Calculated properties

GaAlAsP [Cm], +3% uniaxial strain along [100]; HSE06@PBE; calculated band gap 1.99 eV